{"compound": "tetragonal In1 Ir1 Rh1 Ti1", "space_group": "I-4m2, No. 119", "system": "+1% (001) biaxial strain, out-of-plane dimension fixed", "method": "SCAN", "average DOS within approximately ±0.2 eV of the Fermi level [states/eV per atom]": 0.284, "⟨vF⟩ [10⁵ m/s]": 6.461}
{"compound": "cubic Hf3 O1 Ta1", "space_group": "Pm-3m, No. 221", "method": "SOGGA", "average DOS within approximately ±0.2 eV of the Fermi level [states/eV per atom]": 0.511}
{"compound": "tetragonal Au4 Hf1 Mn1", "space_group": "P4/mmm, No. 123", "system": "pressure: 16 GPa", "method": "r2SCAN", "average DOS within approximately ±0.2 eV of the Fermi level [states/eV per atom]": 0.354, "spin polarisation in the vicinity of the Fermi level [%]": 12.40, "largest local spin magnetic moment μ_spin [Bohr magnetons]": 4.181}
{"compound": "monoclinic Mo1 S4 V1", "space_group": "Pm, No. 6", "system": "same cell size and shape as ZrMoS₄", "method": "optB88-vdW", "average DOS within approximately ±0.2 eV of the Fermi level [states/eV per atom]": 0.591}